Computed values

Compound & Symmetry & System & Functional & Volume per atom [Å3/atom] \\
\hline
BeCdSe₂ & Cm, no. 8 & at 1.5 GPa & DFT-r2SCAN & 21.8 \\
Cd3HgS2Se2 & R3m & +3% biaxial strain in the (10-10) plane & PET-MAD-S 1.6 (machine-learned potential) & 28.0 \\